Computed values

r2SCAN+U run on EuAmZrTiO6 (F-43m) finished: net magnetic moment μ = 1.4 μB per atom
r²SCAN run on AcRhPuO6 (actinium rhodium plutonium oxide) (P312) finished: net magnetic moment μ = 0.2 μB per atom
r²SCAN run on Sr3In (P4/mmm) finished: net magnetic moment μ = 0.1 μB per atom
r2SCAN+U run on Co-1212 (Sr2YCu2CoO7) finished: net magnetic moment μ = 0.0 μB per atom
r2SCAN+U run on CrUF6 (C2/m) finished: net magnetic moment μ = 0.8 μB per atom
r2SCAN+U run on CuNiPtO4 (copper nickel platinum oxide) (Imma) finished: net magnetic moment μ = 0.0 μB per atom
r²SCAN run on Ba3ZnIrO6 (C2/c) finished: net magnetic moment μ = 0.1 μB per atom
r²SCAN run on YMnCuGe2 (yttrium manganese copper germanide) (I-4m2) finished: net magnetic moment μ = 0.7 μB per atom